Calculated properties

compound & system & functional & remark & result \\
\hline
aqueous cleavage of the Si-O bond of SiF2-O in the ring SiF2O(SiH2O)2 (a cluster model of strained SiO2) by acid hydrolysis with H3O⁺ & 3 further explicit waters, etchant at 1 mol/L, an alternative to the lowest path found, associative path & ωB97M-V/C-PCM//B3LYP-D4 & this method missed its lab check; probably too high, as the hydronium must stay beside the bond & Gibbs free energy barrier at 25 °C (largest rise from the reactants or any preceding minimum) 92.7 kJ mol⁻¹ \\
aqueous cleavage of the Si-O bond of Si(OH)-O at a corner of the cube Si8O12, whose other corners bear H (a cluster model of SiO2) by HF2⁻ & 3 further explicit waters, etchant at 1 mol/L, associative path & PBE0-D3(BJ)/SMD//B3LYP-D4 & this method missed its lab check & Gibbs free energy barrier at 25 °C (largest rise from the reactants or any preceding minimum) 60.0 kJ mol⁻¹; decadic logarithm of the Eyring–Polanyi rate per bond in s⁻¹ at 25 °C with etchant at 1 mol dm⁻³ 2.3 \\
Si–Si cleavage through HF-assisted water attack on SiH(SiH₃)₂-SiH₃ (a molecular model of silicon) in aqueous solution & 3 further explicit waters, etchant at 1 mol/L, direct path with no adduct & PBE0-D3(BJ)/SMD//B3LYP-D4 & this method missed its lab check & Gibbs free energy barrier at 25 °C (largest rise from the reactants or any preceding minimum) 151.3 kJ mol⁻¹; decadic logarithm of the Eyring–Polanyi rate per bond in s⁻¹ at 25 °C with etchant at 1 mol dm⁻³ -13.7 \\
Si-C bond-breaking step in wet etching of low-k SiCOH (modeled by the SiF₃-CH₃ cluster) by aqueous OH⁻ & 4 further explicit waters, etchant at 1 mol/L, associative path & ωB97M-V/SMD//B3LYP-D4 & this method missed its lab check & Gibbs free energy barrier at 25 °C (largest rise from the reactants or any preceding minimum) 136.9 kJ mol⁻¹; decadic logarithm of the Eyring–Polanyi rate per bond in s⁻¹ at 25 °C with etchant at 1 mol dm⁻³ -11.2; common logarithm of the per-bond second-order rate constant k2 in L mol⁻¹ s⁻¹ (Eyring theory, 25 °C, infinite dilution) -3.3 \\
Si–H bond oxidation by peracetic acid (PAA) in water for the Si(GeH₃)(SiH₃)₂-H cluster model of SiGe & 3 further explicit waters, etchant at 1 mol/L, one-step oxidation & ωB97M-V/C-PCM//B3LYP-D4 & this method missed its lab check; B3LYP-D4 and ωB97M-V disagree, so the saddle may be misplaced; probably too high, as this functional overestimates saddles with a long O-O bond & Gibbs free energy barrier at 25 °C (largest rise from the reactants or any preceding minimum) 157.0 kJ mol⁻¹; decadic logarithm of the Eyring–Polanyi rate per bond in s⁻¹ at 25 °C with etchant at 1 mol dm⁻³ -14.7 \\
the aqueous cleavage of the Si-Si bond of SiF-Si at a corner of a ten-atom cage cut from silicon and capped with H, as on a (111) face (a cluster model of silicon) by HF2⁻ & 3 further explicit waters, etchant at 1 mol/L, associative path & LC-ωPBE-D3(BJ)/SMD//B3LYP-D4 & this method missed its lab check & Gibbs free energy barrier at 25 °C (largest rise from the reactants or any preceding minimum) 103.9 kJ mol⁻¹; decadic logarithm of the Eyring–Polanyi rate per bond in s⁻¹ at 25 °C with etchant at 1 mol dm⁻³ -5.4 \\
aqueous Si-N acid hydrolysis of Si(NHSiH₃)₂F-NHSiH₃ (SiN cluster model) with H₃O⁺ & 3 further explicit waters, etchant at 1 mol/L, associative path & r2SCAN-D4/SMD//B3LYP-D4 & this method missed its lab check; ωB97M-V's Si-N barriers are far below those from measured etch rates & Gibbs free energy barrier at 25 °C (largest rise from the reactants or any preceding minimum) 48.4 kJ mol⁻¹; decadic logarithm of the Eyring–Polanyi rate per bond in s⁻¹ at 25 °C with etchant at 1 mol dm⁻³ 4.3 \\
F⁻ attack on SiH(SiH₃)₂–H (molecular model of silicon) in water with rupture of the Si–H bond & 3 further explicit waters, etchant at 1 mol/L, associative path & DLPNO-CCSD(T)/CBS//B3LYP-D4 plus ωB97M-V/SMD solvation & this method missed its lab check & Gibbs free energy barrier at 25 °C (largest rise from the reactants or any preceding minimum) 127.8 kJ mol⁻¹; decadic logarithm of the Eyring–Polanyi rate per bond in s⁻¹ at 25 °C with etchant at 1 mol dm⁻³ -9.6 \\
H₂O₂ oxidation of the Si–H bond of the Si model cluster SiH(SiH₃)₂–H in water & 3 further explicit waters, etchant at 1 mol/L, multistep oxidation & LC-ωPBE-D3(BJ)/SMD//B3LYP-D4 & this method missed its lab check & Gibbs free energy barrier at 25 °C (largest rise from the reactants or any preceding minimum) 165.8 kJ mol⁻¹; decadic logarithm of the Eyring–Polanyi rate per bond in s⁻¹ at 25 °C with etchant at 1 mol dm⁻³ -16.3 \\
the aqueous cleavage of the Si-O bond of Si(NH2)3-OSiH3 (a cluster model of silicon oxynitride) by water & 3 further explicit waters, in pure water, associative path & DLPNO-CCSD(T)/CBS//B3LYP-D4 plus ωB97M-V/SMD solvation & this method missed its lab check; probably overstates the barrier, as another protonated group would leave first & Gibbs free energy barrier at 25 °C (largest rise from the reactants or any preceding minimum, including off-path minima) 81.8 kJ mol⁻¹; log₁₀(k_TST/s⁻¹) per bond (pure H₂O, 25 °C) -1.5 \\
aqueous reaction of water with the SiO₂ model cluster Si(OH)₃-OSi(OH)₃ that breaks the Si–O bond & 2 further explicit waters, in pure water, associative path & PBE0-D3(BJ)/SMD//B3LYP-D4 & this method missed its lab check & Gibbs free energy barrier at 25 °C (largest rise from the reactants or any preceding minimum) 90.4 kJ mol⁻¹; log₁₀(k_TST/s⁻¹) per bond (pure H₂O, 25 °C) -3.0 \\
oxidation of the Si-Si bond in the silicon cluster model SiH(SiH₃)₂-SiH₃ by Cl₂ in aqueous solution & 3 further explicit waters, etchant at 1 mol/L, one-step oxidation & PBE0-D3(BJ)/SMD//B3LYP-D4 & this method missed its lab check & Gibbs free energy barrier at 25 °C (largest rise from the reactants or any preceding minimum) 77.7 kJ mol⁻¹; decadic logarithm of the Eyring–Polanyi rate per bond in s⁻¹ at 25 °C with etchant at 1 mol dm⁻³ -0.8 \\